Calculations on aluminum-site rhodium (RhAl) in AlGa7As8 (#216) (an ordered alloy, with the pure elements as reservoirs) with r2SCAN with HSE06 band edges (remark: a lower state may be missing; not checked against measurements) yield a formation energy ΔEf with the Fermi level at the center of the bandgap of 2.35 eV and a defect charge state q (EF at midgap) of 0.00 e.
With rev-vdW-DF2 with HSE06 band edges, we obtain for boron-site lead (PbB) in cubic boron arsenide (#216) (with the pure elements as reservoirs) (remark: not converged with the cell's size; not checked against measurements) a formation energy ΔEf with the Fermi level at the center of the bandgap of 5.14 eV and a defect charge state q (EF at midgap) of 1 e.
Calculations on silver in an interstitial position (Ag(i)) in tellurantimony (antimony telluride) (with the pure elements as reservoirs) with HSE06 (remark: an unsure finite-size correction; a lower state may be missing; not checked against measurements) yield a formation energy ΔEf with the Fermi level at the center of the bandgap of 0.47 eV, a defect charge state q (EF at midgap) of 1 e and a defect formation energy ΔHD,q (q = +1, EF = EV) of 0.23 eV.
With r2SCAN with HSE06 band edges, we obtain for zinc-site gallium (GaZn) in Zn7MgSe8 (#216) (an ordered alloy, on the 24g site with 4 Se neighbours at a mean 2.46 Å, with the pure elements as reservoirs) (remark: not checked against measurements) a formation energy ΔEf with the Fermi level at the center of the bandgap of 0.36 eV and a defect charge state q (EF at midgap) of 1 e.
With HSE06, we obtain for sulfur-site fluorine (FS) in Ge4SeS3 (#2) (an ordered alloy, on the 2i site with 3 Ge neighbours at a mean 2.44 Å, with the pure elements as reservoirs) (remark: not checked against measurements) a formation energy ΔEf with the Fermi level at the center of the bandgap of -1.36 eV, a defect charge state q (EF at midgap) of 1 e, a defect formation energy ΔHD,q (q = +1, EF = EV) of -2.18 eV and a defect formation energy ΔHD,q (q = -1, EF = EV) of -0.15 eV.
With rev-vdW-DF2 with HSE06 band edges, we obtain for zirconium-site calcium (CaZr) in HfZrO4 (HZO) (#2) (an ordered alloy, with the pure elements as reservoirs) (remark: not checked against measurements) a formation energy ΔEf with the Fermi level at the center of the bandgap of 3.18 eV and a defect charge state q (EF at midgap) of -2 e.
With r2SCAN with HSE06 band edges, we obtain for titanium-site vanadium in rhombohedral barium titanate (#160) (with the pure elements as reservoirs) (remark: not checked against measurements) a formation energy ΔEf with the Fermi level at the center of the bandgap of 1.69 eV and a defect charge state q (EF at midgap) of 1 e.
With r2SCAN+rVV10 with HSE06 band edges, we obtain for sulfur-site selenium (SeS) in rock salt lead sulfide (with the pure elements as reservoirs) (remark: not checked against measurements) a formation energy ΔEf with the Fermi level at the center of the bandgap of 0.05 eV and a defect charge state q (EF at midgap) of 0.00 e.
Calculations on zirconium-site boron (BZr) in antiferroelectric lead zirconate (with the pure elements as reservoirs) with HSE06 (remark: a hybrid suits this metal reservoir poorly; not checked against measurements) yield a formation energy ΔEf with the Fermi level at the center of the bandgap of 4.73 eV, a defect charge state q (EF at midgap) of -1 e, a defect formation energy ΔHD,q (q = +1, EF = EV) of 5.34 eV and a defect formation energy ΔHD,q (q = -1, EF = EV) of 6.70 eV.
With HSE06, we obtain for selenium-site boron (BSe) in cristobalite-like germanium diselenide (#122) (with the pure elements as reservoirs) (remark: not checked against measurements) a formation energy ΔEf with the Fermi level at the center of the bandgap of 2.75 eV, a defect charge state q (EF at midgap) of -1 e, a defect formation energy ΔHD,q (q = -1, EF = EV) of 3.98 eV, a defect formation energy ΔHD,q (q = -2, EF = EV) of 5.98 eV and a defect formation energy ΔHD,q (q = -3, EF = EV) of 8.05 eV.
Calculations on tellurium-site phosphorus (PTe) in alpha-bismuth telluride (on the 6c site with 3 Bi + 2 Te neighbours at a mean 3.36 Å, with the pure elements as reservoirs) with rev-vdW-DF2 with HSE06 band edges (remark: not checked against measurements) yield a formation energy ΔEf with the Fermi level at the center of the bandgap of 1.01 eV and a defect charge state q (EF at midgap) of -1 e.
With HSE06, we obtain for sodium in an interstitial position (Na(i)) in rhombohedral bismuth selenide (#166) (with the pure elements as reservoirs) (remark: a lower state may be missing; not checked against measurements) a formation energy ΔEf with the Fermi level at the center of the bandgap of -1.56 eV, a defect charge state q (EF at midgap) of 1 e and a defect formation energy ΔHD,q (q = +1, EF = EV) of -1.98 eV.
With HSE06, we obtain for Rh on W's site in WO3 (P21/c) (with the pure elements as reservoirs) (remark: a hybrid suits this metal reservoir poorly; not checked against measurements) a formation energy ΔEf with the Fermi level at the center of the bandgap of 8.32 eV, a defect charge state q (EF at midgap) of -1 e, a defect formation energy ΔHD,q (q = +3, EF = EV) of 6.43 eV, a defect formation energy ΔHD,q (q = +1, EF = EV) of 7.93 eV, a defect formation energy ΔHD,q (q = 0, EF = EV) of 8.74 eV and a defect formation energy ΔHD,q (q = -1, EF = EV) of 9.91 eV.
With rev-vdW-DF2 with HSE06 band edges, we obtain for a Bi substitutional on Al in luzonite-type AlGa3As4 (ordered alloy, chemical potentials referenced to the elemental phases) (remark: not checked against measurements) a formation energy ΔEf with the Fermi level at the center of the bandgap of 2.85 eV and a defect charge state q (EF at midgap) of 1 e.
With r2SCAN+rVV10 with HSE06 band edges, we obtain for Hf on Pb's site in rock-salt PbSe (Fm-3m) (with the pure elements as reservoirs) (remark: not checked against measurements) a formation energy ΔEf with the Fermi level at the center of the bandgap of -2.15 eV and a defect charge state q (EF at midgap) of 2 e.
Calculations on palladium in an interstitial position (Pd(i)) in Al4Sb3As (#215) (an ordered alloy, with the pure elements as reservoirs) with r2SCAN+rVV10 with HSE06 band edges (remark: a lower state may be missing; not checked against measurements) yield a formation energy ΔEf with the Fermi level at the center of the bandgap of 0.39 eV and a defect charge state q (EF at midgap) of 0.00 e.
With HSE06, we obtain for aluminum-site niobium (NbAl) in zinc blende aluminum phosphide (with the pure elements as reservoirs) (remark: a hybrid suits this metal reservoir poorly; not checked against measurements) a formation energy ΔEf with the Fermi level at the center of the bandgap of 2.02 eV, a defect charge state q (EF at midgap) of 0.00 e, a defect formation energy ΔHD,q (q = +2, EF = EV) of 0.68 eV, a defect formation energy ΔHD,q (q = +1, EF = EV) of 1.01 eV and a defect formation energy ΔHD,q (q = 0, EF = EV) of 2.02 eV.
With rev-vdW-DF2 with HSE06 band edges, we obtain for sulfur-site bromine (BrS) in CdI2-type hafnium disulfide (with the pure elements as reservoirs) (remark: not checked against measurements) a formation energy ΔEf with the Fermi level at the center of the bandgap of -0.12 eV and a defect charge state q (EF at midgap) of 1 e.
With r2SCAN+rVV10 with HSE06 band edges, we obtain for P on Se's site in Ge4Se3S (P-1) (an ordered alloy, on the 2i site with 3 Ge neighbours at a mean 2.56 Å, with the pure elements as reservoirs) (remark: not checked against measurements) a formation energy ΔEf with the Fermi level at the center of the bandgap of 0.82 eV and a defect charge state q (EF at midgap) of -1 e.
Calculations on interstitial Cu in Bi3SbTe6 (R-3m) (an ordered alloy, with the pure elements as reservoirs) with rev-vdW-DF2 with HSE06 band edges (remark: a lower state may be missing; not checked against measurements) yield a formation energy ΔEf with the Fermi level at the center of the bandgap of 0.52 eV and a defect charge state q (EF at midgap) of 1 e.
With r2SCAN+rVV10 with HSE06 band edges, we obtain for cadmium-site zirconium (ZrCd) in CdTe (cadmium telluride) (with the pure elements as reservoirs) (remark: not checked against measurements) a formation energy ΔEf with the Fermi level at the center of the bandgap of 0.07 eV and a defect charge state q (EF at midgap) of 2 e.
Calculations on zinc-site barium (BaZn) in inverse spinel zinc orthostannate (#91) (on the 4c site with 4 O neighbours at a mean 1.99 Å, with the pure elements as reservoirs) with rev-vdW-DF2 with HSE06 band edges (remark: not converged with the cell's size; not checked against measurements) yield a formation energy ΔEf with the Fermi level at the center of the bandgap of -1.22 eV and a defect charge state q (EF at midgap) of 0.00 e.
With rev-vdW-DF2 with HSE06 band edges, we obtain for lithium-site erbium (ErLi) in ferroelectric lithium tantalate (#161) (with the pure elements as reservoirs) (remark: the guest's 4f shell is frozen; not checked against measurements) a formation energy ΔEf with the Fermi level at the center of the bandgap of -3.72 eV and a defect charge state q (EF at midgap) of 2 e.